DFT results

O(2×2)/Ru(0001) surface with hcp-site O at 1/4 ML coverage, surface Ru atom (bonded to 9 Ru, and to Br of the adsorbate; 1.2 Å below the adsorbate-free surface's top heavy atom; one of 2 alike) beside intact adsorbed HfBr4, surface coverage 0.99 nm⁻² / RPBE ΔSCF on r2SCAN+rVV10 geometries (remark: its lab check passed, but had no case like this; partly dissociated, with a bond stretched by over 18%; a bond of the surface opens) / binding energy of the Ru 3d5/2 photoemission line (zero at the Fermi level, calibrated using one measured line): 279.60 eV / ΔE<sub>B</sub>(Ru 3d5/2) relative to the substrate line: -0.40 eV